When the gas-phase reaction NbCl5(OH2)⁻ → NbCl4(OH2) + Cl⁻ is calculated with ωB97M-V//ωB97X-D3(BJ) (remark: not checked against measurements), the 0 K dissociation energy is 2.40 eV.

When zirconium vacancy migration in ZrB2 (No. 191) (diffusion of a constituent element) is calculated with DFT (r2SCAN) (remark: not checked against measurements; activation energies built on it missed their lab check), the in-plane migration barrier, (001) plane is 6.10 eV and the upper bound on the 3D migration barrier is 8.30 eV.